Calculations on a Ta substitutional on Ti in rutile titanium dioxide [No. 136] (charge 0, spin 1/2, about C2v symmetry, nucleus: O with 3 Ti at 1.86 to 2.03 Å, 2.03 Å from the atom with the most spin, mean of 2 alike, the higher in isotropic coupling's size of 2 such) with DD-PBE0 on HSE06 geometries (remark: the defect's images may have set the spin's place; the sign means little, as η is near 1) yield an electric quadrupole interaction constant eQV_zz/h of O-17 of 1.14 MHz.